crystal	case	method	remark	result
hydroxylated (101) surface of α-cristobalite SiO2, 4.9 OH nm⁻², all single silanols	reaction O-H* + VOCl3 → O-VCl3(OH)* (addition across a double bond), 1.63 nm² surface cell	transition-state theory on HSE06-D3(BJ)//r2SCAN+rVV10	not checked against measurements; a lower path may exist	common logarithm of the barrier-crossing frequency per free site, in s⁻¹, from the gas at 1 Torr and 100 °C -7.3; common logarithm of the barrier-crossing frequency per free site, in s⁻¹, from the gas at 1 Torr and 200 °C -5.8; common logarithm of the barrier-crossing frequency per free site, in s⁻¹, from the gas at 1 Torr and 300 °C -4.8; common logarithm of the barrier-crossing frequency per free site, in s⁻¹, from the gas at 1 Torr and 400 °C -4.1; log10 of the rate coefficient in s⁻¹ for crossing the barrier out of the adsorbed state at 100 °C -1.7; log10 of the rate coefficient in s⁻¹ for crossing the barrier out of the adsorbed state at 200 °C 1.2
a-Si3N4 with 4.3 NH2/nm² and 4.3 NH/nm²	etch step (*N)3SiF + HF(g) → (*N)2SiF2 + *NH (HF breaking the Si-N back bond, with a neighbouring group of the surface as the proton's relay), attack on the 1.78 Å bond of the Si with pre-reaction bonds to F (1.60 Å) and N (1.73, 1.76, 1.78 Å), in a cell of 1.16 nm²	transition-state theory on rev-vdW-DF2//r2SCAN+rVV10	r2SCAN+rVV10 missed its lab check on barriers; a higher saddle may lie on the way; its edge-sharing tetrahedra may be unusually reactive; one patch of a glass that a learned potential made; one site of one small amorphous model; the surface is metastable, as it has a lower form	log10 of the elementary-step rate per free surface site in s⁻¹ from the gas at p = 1 Torr and T = 250 °C -4.0; log10 of the elementary-step rate per free surface site in s⁻¹ from the gas at p = 1 Torr and T = 600 °C -1.6; common logarithm of the rate coefficient in s⁻¹ for crossing the barrier from the adsorbed state at 25 °C -11.8; common logarithm of the rate coefficient in s⁻¹ for crossing the barrier from the adsorbed state at 250 °C -1.7; common logarithm of the rate coefficient in s⁻¹ for crossing the barrier from the adsorbed state at 600 °C 3.7
H-Si(110) surface with each top Si atom singly terminated	etch step F2(g) → F (on the site's neighbour Si) + F (on the site's own Si), with the surface's Si-Si parted (the first reaction of F2 near the Si-Si back bond of (*Si)(*SiH)SiF2; once the site has reacted with 1 HF), 1.25 nm² surface cell	transition-state theory on RPBE//r2SCAN+rVV10	r2SCAN+rVV10 missed its lab check on barriers; another bond may react more easily; the saddle may be that of another motion	log10 of the elementary-step rate per free surface site in s⁻¹ from the gas at p = 1 Torr and T = 25 °C 2.2; log10 of the elementary-step rate per free surface site in s⁻¹ from the gas at p = 1 Torr and T = 250 °C 3.0; log10 of the elementary-step rate per free surface site in s⁻¹ from the gas at p = 1 Torr and T = 600 °C 3.5
(100) surface of Si0.5Ge0.5 in the 2×1 reconstruction with one H at each end of every dimer	etch step H2O2(g) → H2O (near the surface, with no covalent bond to it) + O (on a further Si and a further Si), with the surface's Si-Si parted (the first reaction of H2O2 near the Si-Ge back bond of (*Ge)2(*GeH)SiH), near the site: one Ge that starts bonded to Si at 2.39, Si at 2.40, Si at 2.44 and Ge at 2.45 Å, 1.22 nm² cell	transition-state theory on rev-vdW-DF2//r2SCAN+rVV10	r2SCAN+rVV10 missed its lab check on barriers; another bond may react more easily; one random arrangement of the alloy	log10 of the elementary-step rate per free surface site in s⁻¹ from the gas at p = 1 Torr and T = 25 °C -2.8; log10 of the elementary-step rate per free surface site in s⁻¹ from the gas at p = 1 Torr and T = 250 °C -0.8; log10 of the elementary-step rate per free surface site in s⁻¹ from the gas at p = 1 Torr and T = 600 °C 0.6; common logarithm of the rate coefficient in s⁻¹ for crossing the barrier from the adsorbed state at 25 °C 2.9; common logarithm of the rate coefficient in s⁻¹ for crossing the barrier from the adsorbed state at 250 °C 6.5; common logarithm of the rate coefficient in s⁻¹ for crossing the barrier from the adsorbed state at 600 °C 8.5
clean Ge(001)-2×1	reaction Si2Cl6(g) → Si2Cl5* + Cl* (dissociative adsorption; the two halves go to facing atoms of two dimer rows) at whichever two nearby dimer atoms give the lowest path (bare Ge and bare Ge), 2.56 nm² cell	transition-state theory on RPBE//r2SCAN+rVV10	r2SCAN+rVV10 missed its lab check on barriers	common logarithm of the barrier-crossing frequency per free site, in s⁻¹, from the gas at 1 Torr and 300 °C -8.3; common logarithm of the barrier-crossing frequency per free site, in s⁻¹, from the gas at 1 Torr and 400 °C -7.0; common logarithm of the barrier-crossing frequency per free site, in s⁻¹, from the gas at 1 Torr and 500 °C -6.1
hydrogen-terminated diamond(100) (2×1), a single H on every dimer atom	etch step (*C)2CH2 + H(g) → (*C)CH3 + *C• (H• breaking the C-C back bond; once the site has reacted with 1 H2), 1.01 nm² surface cell	transition-state theory on ωB97M-V//r2SCAN+rVV10	r2SCAN+rVV10 missed its lab check on barriers; semilocal DFT tends to lower or remove radicals' barriers	log10 of the gas-surface reaction rate per open site in s⁻¹ at 1 Torr and 25 °C, gas phase as the initial state -24.2; log10 of the gas-surface reaction rate per open site in s⁻¹ at 1 Torr and 250 °C, gas phase as the initial state -11.7; log10 of the gas-surface reaction rate per open site in s⁻¹ at 1 Torr and 600 °C, gas phase as the initial state -5.0